* Al2Cu2SeS3 (C2, no. 5), face: (3 0 1): r²SCAN area fraction of {301} facets in the Wulff shape 0.0 %